DFT results

ZrN (Fm-3m), Ag dissolved, chemical potentials bounded by the elemental phases or spontaneous vacancy formation, competing compounds not considered / RPBE on r2SCAN geometries (remark: the same calculation in r2SCAN missed its lab check) / Q (V_Zr mechanism, equilibrium, Zr-rich, from the most stable site): 5.06 eV / equilibrium activation energy Q for diffusion via N vacancies in the Zr-rich limit, measured from its lowest-energy site: 3.41 eV / equilibrium activation energy Q for diffusion via Zr vacancies in the N-rich limit, measured from its lowest-energy site: 3.09 eV / Q (V_N mechanism, equilibrium, N-rich, from the most stable site): 9.32 eV
ZrB2 (P6/mmm), dissolved Co, rich limits set by the pure elements or spontaneous vacancies, ignoring other compounds / r2SCAN (remark: this method missed its lab check; may not be converged with the cell's size; this route is in doubt) / Q (V_Zr mechanism, equilibrium, Zr-rich, from the most stable site): 12.77 eV / equilibrium activation energy Q for diffusion via Zr vacancies in the B-rich limit, measured from its lowest-energy site: 6.36 eV